First-principles data

When Ag$_2$SrTe$_2$ (C2/c) is calculated with SevenNet-0 (machine-learned potential), the formation energy is -0.73 eV/atom. When Pd$_5$RuGeSi$_2$ (Amm2) is calculated with PET-OMAD-S (machine-learned potential), the formation energy is -0.58 eV/atom. When Cs2HgTe2 (Ibam) is calculated with GGA-PBEsol, the formation energy is -0.81 eV/atom. When Sn$_2$Au (C2/c) is calculated with r2SCAN+SOC (remark: doubtful: it includes the strain energy of another functional's geometry), the formation energy is -0.01 eV/atom. In the lab, Sn2Au (ε, Pbca) shows a formation enthalpy of -42.43 kJ/mol (273 K). When Co$_9$Fe (P-6m2) is calculated with r²SCAN, the formation energy is 0.01 eV/atom. When ordered Hf$_{1.5}$Ti$_{0.5}$Pt$_3$ (Amm2) is calculated with optPBE-vdW (remark: doubtful: it includes the strain energy of another functional's geometry), the formation energy is -1.07 eV/atom. When GaHf$_6$P$_2$ (P-62m) is calculated with SOGGA (remark: doubtful: it includes the strain energy of another functional's geometry), the formation energy is -0.84 eV/atom. We ran HSE on LiNaPb2BrCl5 (P1) and found that its formation energy is -1.46 eV/atom. When ZnLaPS (R-3m) is calculated with HSE, the formation energy is -1.35 eV/atom. We ran GGA-PBEsol on Hg$_4$Po$_3$Te (Pm-3m) and found that its formation energy is -0.01 eV/atom. When an isolated sheet of TlHCl$_2$ (P2$_1$/m) (1-layer-thick film) is calculated with GGA-PBEsol (remark: doubtful: it includes the strain energy of another functional's geometry), the formation energy is -0.77 eV/atom. When PtPdOCl$_2$ (C2/c) is calculated with MACE-MPA-0 (machine-learned potential) (remark: doubtful: it relaxed to a cell whose proportions differ from the given one's by over 8%), the formation energy is -0.45 eV/atom.